Simulation summary

We ran r2SCAN on Ti migration by the vacancy mechanism in HfN (space group Fm-3m) (on Hf's site, paired with a vacancy of Hf) and found that its Bader charge of Ti (in the lowest state) is 1.66 e, its magnetic moment of Ti (in the lowest state) is 0.0 μB, its relaxation volume (in the lowest state) is -6.2 Å³ and its shortest Ti-N distance (in the lowest state) is 2.19 Å.
We ran ωB97M-V/SMD//B3LYP-D4 on the breaking of the Si-O bond of SiF2-O by H3PO4 under aqueous conditions in strained SiO2 modeled as the cyclic cluster SiF2O(SiH2O)2 (3 further explicit waters, etchant at 1 mol/L, an alternative to the lowest path found, associative path) (remark: this method missed its lab check) and found that its Gibbs energy barrier at 25 °C (largest rise from the reactants or any minimum reached first) is 48.2 kJ/mol.
We ran r2SCAN on a Ga atom (bonded to 4 O at 1.84 to 1.92 Å) in Ga-Zn-O in the amorphous phase (Ga:Zn at. ratio 1:1) (defect-free, quenched sample 2) (remark: such values missed their lab check; a learned potential made the glass) and found that its quadrupole coupling C_Q of ⁷¹Ga is 19.4 MHz and its field-gradient asymmetry η is 0.64.
When tricarbonyl(trimethylenemethane)ruthenium adsorbed on a full inhibitor layer of 3-hexyne (bound by hexyne + H* → C6H11*; 2.7 per nm²), less one molecule per cell, on amorphous TiO2 with 4.1 OH per nm² (1.46 nm² cell) is calculated with optB88-vdW//r2SCAN+rVV10 (remark: not checked against measurements; one patch of a glass that a learned potential made), the molecular adsorption energy (negative if bound) is -0.90 eV.
When F2 adsorbed on chlorinated monoclinic HfO2(-111), with 2.3 terminal Cl and 6.9 bridging Cl per nm² (coverage 0.76 per nm², intact) is calculated with r2SCAN+rVV10 (remark: at best metastable, as a reacted form is lower in r2SCAN+rVV10), the shortest bond from adsorbate F to surface Cl is 2.27 Å and the largest change in F-F bond length on adsorption is 0.142 Å.
When a Si dangling bond (backed by two Si and one Ge, a centre of the Pb family) near the interface of SiO2 on Si0.75Ge0.25(001) pseudomorphic to Si (0.9 Å into the Si0.75Ge0.25 from interface 1, total charge 0, reaction: Si• + H2O → Si-OH + H) is calculated with LC-ωPBE (remark: one path at one site in one model; the released atom ends up bonded, not free; not checked against measurements), the forward barrier is 1.11 eV.
We ran rev-vdW-DF2 on the reaction Ta(NH)F3* → TaF3* + NH* on N-terminated ε-TaN(10-11) (remark: this method puts whole depositions too far uphill) and found that its reaction energy (each species adsorbed separately) is 0.17 eV.
When the gas-phase dissociative electron attachment e⁻ + tBuOH → tBu + OH⁻ (parent molecule: tert-butanol) is calculated with PBE0-D3(BJ)//ωB97X-D3(BJ) (remark: not checked against measurements), the thermochemical threshold energy at 0 K is 2.25 eV.